LDA gives Zn-doped SrZrO₃ perovskite (1 Zn replacing Sr per 8 f.u.) (zero-stress equilibrium, Pm structure, pseudocubic a ≤ b ≤ c) (remark: not checked against measurements; includes local shifts around the defects) a mean polar displacement of Zr along a of 0.026 Å, a mean polar displacement of Zr along b of 0.000 Å, a mean polar displacement of Zr along c of 0.063 Å and an ionic polarization from formal charges of 15.6 μC/cm².